Computed values

Compound & Symmetry & Theory & Wire grid polarizer contrast ratio at 193 nm [dB] & Pass-axis transmittance of the wire grid at 193 nm [%] \\
\hline
Sn3TeS5 & No. 24 & Meep, on r²SCAN+rVV10 with the gap of HSE06 & 26.5 & 28 \\
Ba4MgTiNb2O12 & No. 166 & Meep, on r²SCAN with the gap of HSE06 & 37.2 & 27 \\
Ga2Al3SI9 & No. 1 & Meep, on r²SCAN with the gap of HSE06 & 48.5 & 28 \\
LiLuTaN3 & No. 5 & Meep, on r²SCAN with the gap of HSE06 & 28.3 & 30 \\